* SnPb₃S₂Se₂ (space group Pmm2), [100] axis strained by +1.5%, remaining dimensions unchanged: HSEsol computed smallest direct gap 0.352 eV
* ordered In₀.₅Ga₀.₅BAs₂ (space group Cm), at p = 2.5 GPa: DFT (r2SCAN) median energy of the optical transitions 4.367 eV
* CdFeGe₂As₄ (space group I-4): EV93 density of states within about 0.2 eV of the Fermi level 0.394 states/eV per atom, spin polarisation near the Fermi level -46.60 %, largest spin moment on one atom 3.091 μB
* NiIr₂Ru₅ (space group R-3m): MACE-MPA-0 (machine-learned potential) (remark: without LO-TO splitting) top optical phonon 332 cm⁻¹
* ZnCd₆S₂Se₅ (space group R3m), biaxially strained by -3.6% in the (0001) plane: DFT-PBEsol volume 25.3 Å³ per atom
* W2Nb2C3 (space group C2/m): MACE-MPA-0 (machine-learned potential) lowest optical phonon at the zone centre (negative if imaginary) 83.70 cm⁻¹
* ordered As₂S₁.₅Te₁.₅, isolated sheet, under an in-plane biaxial strain of +1.5%: DFT-PBEsol (remark: doubtful) electron affinity 5.19 eV
* Pb₅GeO₈ (space group P-1), biaxially strained by -1% in the (001) plane: hybrid DFT (HSE06) computed smallest direct gap 3.491 eV